With GGA-PBEsol, we obtain for Hf4Ru3Zn (P4/mmm) a near-Fermi-level density of states (DOS, window half-width ≈ 0.2 eV) of 0.275 states/eV per atom.

Calculations on RhNi3 (Pmmn) with MS-B86bl yield a near-Fermi-level density of states (DOS, window half-width ≈ 0.2 eV) of 1.215 states/eV per atom, a DOS spin polarization near EF of -64.94 % and a largest on-site spin moment of 0.867 μB.

Calculations on Nb6MoRu (I4/mmm) (strained +2.4% in shear between [110] and [001]) with r²SCAN yield a near-Fermi-level density of states (DOS, window half-width ≈ 0.2 eV) of 0.622 states/eV per atom, an E(ε) − E(0) of 1.850 meV/atom and a shearing stress of 1.607 GPa.

Calculations on RuNi3Ge2Si2 (Amm2) (+2% strain applied along the [010] axis) with SG4 yield a near-Fermi-level density of states (DOS, window half-width ≈ 0.2 eV) of 0.197 states/eV per atom.

Calculations on UCo4In (F-43m) with DFT-LDA yield a near-Fermi-level density of states (DOS, window half-width ≈ 0.2 eV) of 1.303 states/eV per atom and a largest on-site spin moment of 0.000 μB.

Calculations on Ni2B (P63/mmc) with DFT-LDA yield a near-Fermi-level density of states (DOS, window half-width ≈ 0.2 eV) of 0.617 states/eV per atom.

Calculations on WTa2S4Se2 (P3m1) with HSE06+D3(BJ) yield a near-Fermi-level density of states (DOS, window half-width ≈ 0.2 eV) of 0.393 states/eV per atom.

With r²SCAN, we obtain for Pt5IrGe3 (Amm2) a near-Fermi-level density of states (DOS, window half-width ≈ 0.2 eV) of 0.426 states/eV per atom.

With DFT-LDA, we obtain for Fe3Zn (R-3m) a near-Fermi-level density of states (DOS, window half-width ≈ 0.2 eV) of 1.290 states/eV per atom, a ⟨vF⟩ of 2.539 10⁵ m/s and a largest on-site spin moment of 0.000 μB.

With GGA-PBEsol, we obtain for CsInHgSe2 (Cmme) a near-Fermi-level density of states (DOS, window half-width ≈ 0.2 eV) of 0.107 states/eV per atom.

With DFT-LDA, we obtain for strontium superoxide (C2/c) a near-Fermi-level density of states (DOS, window half-width ≈ 0.2 eV) of 0.991 states/eV per atom.

With vdW-DF-C09, we obtain for Ti5In (Cmmm) a near-Fermi-level density of states (DOS, window half-width ≈ 0.2 eV) of 1.329 states/eV per atom.

Calculations on Hf3W (Immm) (in the Ta3W lattice) with GGA-PBEsol yield a near-Fermi-level density of states (DOS, window half-width ≈ 0.2 eV) of 1.107 states/eV per atom, a ⟨vF⟩ of 4.180 10⁵ m/s, a Voigt–Reuss–Hill shear modulus of 73.03 GPa, a Hill Young's modulus EH of 196.6 GPa, a Hill-averaged Poisson ratio of 0.346 and a longitudinal wave velocity of the polycrystalline aggregate of 4.212 km s⁻¹.

Calculations on Pt5Ni2 (I4/mmm) with MS-PBEl yield a near-Fermi-level density of states (DOS, window half-width ≈ 0.2 eV) of 1.329 states/eV per atom, a DOS spin polarization near EF of -6.15 % and a largest on-site spin moment of 0.796 μB.

Calculations on A15 Ta3Au (Pm-3n) with TASK yield a near-Fermi-level density of states (DOS, window half-width ≈ 0.2 eV) of 1.206 states/eV per atom.

Calculations on HoSH (P-6m2) with WC yield a near-Fermi-level density of states (DOS, window half-width ≈ 0.2 eV) of 1.772 states/eV per atom, a ⟨vF⟩ of 0.255 10⁵ m/s, a DOS spin polarization near EF of -100 % and a largest on-site spin moment of 4.005 μB.

With vdW-DF-C09, we obtain for NaCl-type indium phosphide (P = 1 GPa) a near-Fermi-level density of states (DOS, window half-width ≈ 0.2 eV) of 0.558 states/eV per atom, a ⟨vF⟩ of 7.407 10⁵ m/s, a Voigt–Reuss–Hill shear modulus of 38.54 GPa, a Hill Young's modulus EH of 99.92 GPa, a C11 of 170.8 GPa and a C12 of 37.32 GPa. As measured, InP (F-43m) at ambient pressure has a shear modulus of 33 GPa and a Young's modulus of 89 GPa.

Calculations on Zr2Ta3NbN2 (P4mm) (-0.8% biaxial strain in the (001) plane) with GGA-PBEsol yield a near-Fermi-level density of states (DOS, window half-width ≈ 0.2 eV) of 0.627 states/eV per atom, an E(ε) − E(0) of 2.104 meV/atom and a mean in-plane stress σ∥ (positive = tensile) of -2.749 GPa.

Calculations on TiCu2Ga5 (I4/mmm) (+1% (001) biaxial strain, out-of-plane dimension fixed) with GGA-PBEsol yield a near-Fermi-level density of states (DOS, window half-width ≈ 0.2 eV) of 0.314 states/eV per atom, an E(ε) − E(0) of 1.922 meV/atom and a mean in-plane stress σ∥ (positive = tensile) of 2.302 GPa.

Calculations on NiAl (R-3m) with HSE03 yield a near-Fermi-level density of states (DOS, window half-width ≈ 0.2 eV) of 0.270 states/eV per atom and a ⟨vF⟩ of 9.114 10⁵ m/s.

Calculations on beta-zirconium monosilicide (Cmcm) (ε = +2.25% along [100], all other strain components zero) with DFT-LDA yield a near-Fermi-level density of states (DOS, window half-width ≈ 0.2 eV) of 0.270 states/eV per atom, a ⟨vF⟩ of 4.698 10⁵ m/s, an E(ε) − E(0) of 6.221 meV/atom and a uniaxial stress (+ tensile, − compressive) of 5.200 GPa.

With HSE12s, we obtain for Hf2SnS5Te (P3m1) (biaxial ε∥ = +1.5%, (0001) plane) (remark: doubtful: the average over energy may be far from the value at the Fermi level itself, and can even change the other way) a near-Fermi-level density of states (DOS, window half-width ≈ 0.2 eV) of 0.058 states/eV per atom.

With r²SCAN+rVV10, we obtain for Hf3Pd (Pm-3n) a near-Fermi-level density of states (DOS, window half-width ≈ 0.2 eV) of 1.109 states/eV per atom.

Calculations on Ag9Li (Pmmm) (in the Ag9Cu lattice) with GGA-PBEsol (remark: doubtful: the k-mesh, or the interpolation on it, may be too coarse) yield a near-Fermi-level density of states (DOS, window half-width ≈ 0.2 eV) of 0.258 states/eV per atom.

With DFT-LDA, we obtain for TaRuCoAl (Pmmm) (remark: doubtful: the run may have ended in a false, metastable or unconverged electronic or spin state) a near-Fermi-level density of states (DOS, window half-width ≈ 0.2 eV) of 0.867 states/eV per atom, a ⟨vF⟩ of 2.722 10⁵ m/s, a DOS spin polarization near EF of 4.97 % and a largest on-site spin moment of 0.101 μB.

With MS-B86bl, we obtain for ZrVS3Se (Pm) (ε = +1.5% along [010], all other strain components zero) a near-Fermi-level density of states (DOS, window half-width ≈ 0.2 eV) of 0.295 states/eV per atom, a DOS spin polarization near EF of 77.82 % and a largest on-site spin moment of 1.298 μB.

With r²SCAN, we obtain for CoPtNiSi3 (Pmm2) (-3.6% uniaxial strain along [100]) a near-Fermi-level density of states (DOS, window half-width ≈ 0.2 eV) of 0.517 states/eV per atom, an E(ε) − E(0) of 1.401 meV/atom and a uniaxial stress (+ tensile, − compressive) of -0.395 GPa.

With r²SCAN+SOC, we obtain for Sc2Nb2Fe2SiGe3 (Cm) a near-Fermi-level density of states (DOS, window half-width ≈ 0.2 eV) of 0.645 states/eV per atom.

Calculations on V3Mn2Al (P4/mmm) with GGA-PBEsol yield a near-Fermi-level density of states (DOS, window half-width ≈ 0.2 eV) of 0.809 states/eV per atom, a Voigt–Reuss–Hill shear modulus of 100.2 GPa, a Hill Young's modulus EH of 258.7 GPa, a C11 of 409.2 GPa, a C12 of 90.23 GPa and a C13 of 154.5 GPa.

Calculations on Zr2Mn3Al (R-3m) (P = 5 GPa) with BLYP yield a near-Fermi-level density of states (DOS, window half-width ≈ 0.2 eV) of 1.043 states/eV per atom.

With r²SCAN, we obtain for rhenium triboride (R-3m) (biaxial ε∥ = +1.5%, (0001) plane) a near-Fermi-level density of states (DOS, window half-width ≈ 0.2 eV) of 0.340 states/eV per atom, an E(ε) − E(0) of 6.568 meV/atom and a mean in-plane stress σ∥ (positive = tensile) of 7.571 GPa.

Calculations on Ba2AgAuIn (Imm2) (+2.4% uniaxial strain along [010], other dimensions held) with vdW-DF2 (remark: doubtful: it relaxed to a cell whose proportions differ from the given one's by over 8%) yield a near-Fermi-level density of states (DOS, window half-width ≈ 0.2 eV) of 0.782 states/eV per atom, an E(ε) − E(0) of 2.342 meV/atom and a uniaxial stress (+ tensile, − compressive) of 0.972 GPa.